With GGA-PBEsol, we obtain for substitutional Hg on the Ga site (Hg_Ga) in Ir7Ga in Fm-3m, #225 (1 in 4) a substitution energy E_sub of 2.50 eV. Calculations on TaNi4Al5 in P4/mmm with PET-OMat-S (machine-learned potential) yield a mean atomic volume of 12.9 Å3/atom. With r2SCAN+rVV10, we obtain for LaAu7Zn5 in C2, #5 an average DOS within approximately ±0.4 eV of the Fermi level of 0.334 states/eV per atom. Calculations on Ti6Co2NiPd3 in Cmmm, #65 with WC (remark: doubtful: it includes the strain energy of another functional's geometry) yield an enthalpy of mixing ΔH_mix from the P4/mmm end members Ti2CoPd and Ti2NiPd of 1.103 meV atom⁻¹. Calculations on Zr5RuSb3 in P63/mcm, #193 with TASK yield an average DOS within approximately ±0.4 eV of the Fermi level of 0.685 states/eV per atom. With r²SCAN, we obtain for the Cs3RbNa2As2 (11-20) surface in P3m1, #156 (8.1 Å film) an EA of 2.02 eV. Calculations on substitutional S on the I site (S_I) (next to 3 Cs, 1 In and 2 Rb) in Cs2RbInI4 in P2/m, #10 (1 in 16) with r²SCAN yield a net μ_spin per cell of 1 μ_B and a largest local magnetic moment (spin contribution) of 0.203 μ_B. Calculations on the Hf2Zr2VN5 (110) surface in C2/m, #12 (11.9 Å film) with PET-OMat-S (machine-learned potential) yield a surface energy γ of 2.28 J/m2. Calculations on Li6Ac2As3P in Cm, #8 with GGA-PBEsol yield a directionally averaged hole effective mass (harmonic mean) of 0.362 m_0, a polycrystalline shear modulus in the Voigt-Reuss-Hill approximation of 39.59 GPa, a Young's modulus (Voigt–Reuss–Hill average) of 94.86 GPa, a maximum phonon frequency at Γ (simulation cell) of 416.7 cm-1, an enthalpy of mixing ΔH_mix from the P-3m1 end members Li3AcP2 and Li3AcAs2 of 1.926 meV atom⁻¹ and a Voigt-Reuss-Hill Poisson ratio ν_VRH of 0.198. With LDA, we obtain for a neutral O vacancy in POF in P21 (36-atom cell, from the pure elements) (remark: doubtful: it includes the strain energy of another functional's geometry) a formation enthalpy of 4.11 eV. Calculations on Ba substituting for Sr in SrPd2Al in R-3m (1 in 8) with PET-MAD-S 1.6 (machine-learned potential) yield a substitution energy E_sub of 0.14 eV. With BEEF-vdW, we obtain for the (001) surface of Mn6Co5Ni in Immm (6.0 Å film) (remark: doubtful) a spin polarization around the Fermi energy of -18.40 %. Calculations on the Nb4Ru5Ni (100) surface in C2/m, #12 (13.4 Å film) with SG4 yield an average DOS within approximately ±0.2 eV of the Fermi level of 0.762 states/eV per atom. Calculations on a neutral Bi antisite on the S site (Bi_S) in a sheet of Bi2S2Se (35-atom cell) with r²SCAN yield a net μ_spin per cell of 1 μ_B and a largest local magnetic moment (spin contribution) of 0.301 μ_B. With GGA-PBEsol, we obtain for HfFeNi4 in R3m, #160 an enthalpy of mixing ΔH_mix from the F-43m end members HfFe5 and HfNi5 of 29.23 meV atom⁻¹, a Voigt-Reuss-Hill Poisson ratio ν_VRH of 0.307, a polycrystalline longitudinal sound velocity of 5.508 km/s, a transverse sound velocity vt of the polycrystalline aggregate of 2.907 km/s and a Debye temperature ΘD from the average sound velocity of 421.0 K. With GGA-PBEsol, we obtain for Ga4AlBN4BiSb in Cm, #8 (remark: doubtful: the cell and its end members may not have kept one structure) an enthalpy of mixing ΔH_mix from the Cm end members Ga4AlBN4Sb2 and Ga4AlBN4Bi2 of 11.18 meV atom⁻¹. With r²SCAN, we obtain for an isolated sheet of ScTeI a lattice constant a of 4.112 angstrom, a unit-cell edge length b of 5.834 angstrom and a thickness excluding van der Waals radii of 6.359 angstrom. With rVV10, we obtain for substitutional Bi on the Se site (Bi_Se) (next to 1 Ga and 2 In) in In3GaSe2S2 in Cm, #8 (1 in 6) (remark: doubtful: the moment doesn't fit the electron count, so bands are partly filled on this k-mesh) a net μ_spin per cell of 0.552 μ_B and a largest local magnetic moment (spin contribution) of 0.116 μ_B. Calculations on a neutral Te vacancy (site 1 of 2) in Mg3Cd3S4Te2 in Pm (48-atom cell) with vdW-DF-cx yield a calculated largest energy gap near the Fermi level of 1.171 eV and a calculated HOMO-LUMO energy gap ΔEHL of 1.171 eV. Calculations on the NiAg2Cu4 (11-20) surface in R3m, #160 (4.0 Å film) with r2SCAN+rVV10 (remark: doubtful: it includes the strain energy of another functional's geometry) yield a surface energy γ of 1.69 J/m2. Calculations on Sn3Si2C in Cm, #8 with r²SCAN yield a mean Sn NN distance of 2.417 angstrom. Calculations on the Mg5Rh6Si (010) surface in Cmmm, #65 (6.4 Å film) with GGA-PBEsol yield a surface energy γ of 1.66 J/m2. Calculations on SrRhBi in P21/m, #11 with HSEsol (remark: doubtful) yield a calculated smallest direct gap of 0.752 eV. With r²SCAN, we obtain for the Ge2Si5 (100) surface in C2/m, #12 (15.7 Å film, hydrogen-capped) a calculated smallest direct gap of 1.094 eV. Calculations on In substituting for Hg in Mg3HgTe4 in P-43m (1 in 4) with HSE06 yield a substitution energy E_sub of 0.35 eV. Calculations on the Sc2AsS (11-20) surface in R-3m, #166 (13.1 Å film) with GGA-PBEsol yield a work function of 3.58 eV. With HSE12s, we obtain for Nb8Ir in I4/mmm, #139 an average DOS within approximately ±0.2 eV of the Fermi level of 0.740 states/eV per atom. Calculations on the TiTaNbRh (110) surface in F-43m, #216 (8.9 Å film) with r²SCAN yield an average distance from each atom to its closest neighbor of 2.666 angstrom, a film thickness (nucleus to nucleus) of 6.994 angstrom and a minimum distance between any two atoms of 2.627 angstrom. With rigid-ion Morse (force field), we obtain for Ba2Sn3O8 in C2/m, #12 (remark: without LO-TO splitting) a top zone-centre optical mode of 739 cm-1. With HSE06, we obtain for substitutional Zn on the Pt site (Zn_Pt) in L12 Pt3Ag in Pm-3m, #221 (1 in 24) an average DOS within approximately ±0.4 eV of the Fermi level of 0.535 states/eV per atom. Calculations on substitutional As on the Ge site (As_Ge) (site 1 of 2) in Si4CGe3 in P-4m2, #115 (1 in 12) with BEEF-vdW yield an average DOS within approximately ±0.4 eV of the Fermi level of 0.143 states/eV per atom. Calculations on substitutional Cl on the Se site (Cl_Se) (site 1 of 2) in BeZnSe2 in Pna21, #33 (1 in 16) with PET-OMat-S (machine-learned potential) yield a substitution energy E_sub of 0.59 eV.